When Rb4Y3USe8 [R-3m] is calculated with r²SCAN+rVV10 shifted to the HSE06 gap, the computed energy difference ΔE (absorption onset minus band gap) is 0.00 eV, the threshold energy for direct absorption of 10 per micrometer is 3.97 eV, the direct optical absorption coefficient α at λ = 589 nm is 3.5 per μm and the limiting efficiency of a 0.5-micrometre-thick solar cell based on the direct absorption spectrum is 32.0 %. When BaCoNpO5 [C2/c, monoclinic] is calculated with r²SCAN+U shifted to the HSE06 gap, the computed energy difference ΔE (absorption onset minus band gap) is 0.92 eV, the threshold energy for direct absorption of 10 per micrometer is 3.70 eV, the direct optical absorption coefficient α at λ = 589 nm is 0.00 per μm and the limiting efficiency of a 0.5-micrometre-thick solar cell based on the direct absorption spectrum is 1.2 %. We ran r²SCAN+rVV10 shifted to the HSE06 gap on FrRbAg2Te2 [P-3m1, trigonal] and found that its computed energy difference ΔE (absorption onset minus band gap) is 0.02 eV, its threshold energy for direct absorption of 10 per micrometer is 2.18 eV, its direct optical absorption coefficient α at λ = 589 nm is 7.8 per μm and its limiting efficiency of a 0.5-micrometre-thick solar cell based on the direct absorption spectrum is 32.1 %. When AgAlTe2 [Pmn21] is calculated with r²SCAN+rVV10 shifted to the HSE06 gap, the computed energy difference ΔE (absorption onset minus band gap) is 0.25 eV, the threshold energy for direct absorption of 10 per micrometer is 2.11 eV, the direct optical absorption coefficient α at λ = 589 nm is 9.9 per μm and the limiting efficiency of a 0.5-micrometre-thick solar cell based on the direct absorption spectrum is 16.5 %. We ran r²SCAN+U shifted to the HSE06 gap on V5Sb(PO4)6 [P1, triclinic] and found that its computed energy difference ΔE (absorption onset minus band gap) is 0.01 eV, its threshold energy for direct absorption of 10 per micrometer is 1.49 eV, its direct optical absorption coefficient α at λ = 589 nm is 0.13 per μm and its limiting efficiency of a 0.5-micrometre-thick solar cell based on the direct absorption spectrum is 14.9 %. We ran r²SCAN+rVV10 shifted to the HSE06 gap on Rb3VTe2S2 [Fmm2, orthorhombic] and found that its computed energy difference ΔE (absorption onset minus band gap) is 0.02 eV, its threshold energy for direct absorption of 10 per micrometer is 2.33 eV, its direct optical absorption coefficient α at λ = 589 nm is 7.0 per μm and its limiting efficiency of a 0.5-micrometre-thick solar cell based on the direct absorption spectrum is 27.1 %. We ran r²SCAN+rVV10 shifted to the HSE06 gap on RbLuGeSe3 [P2_1/m, monoclinic] and found that its computed energy difference ΔE (absorption onset minus band gap) is 0.13 eV, its threshold energy for direct absorption of 10 per micrometer is 2.22 eV, its direct optical absorption coefficient α at λ = 589 nm is 2.9 per μm and its limiting efficiency of a 0.5-micrometre-thick solar cell based on the direct absorption spectrum is 26.0 %. When TlTaOI4 [C2, monoclinic] is calculated with r²SCAN+rVV10 shifted to the HSE06 gap, the computed energy difference ΔE (absorption onset minus band gap) is 0.35 eV, the threshold energy for direct absorption of 10 per micrometer is 2.15 eV, the direct optical absorption coefficient α at λ = 589 nm is 6.2 per μm and the limiting efficiency of a 0.5-micrometre-thick solar cell based on the direct absorption spectrum is 21.7 %.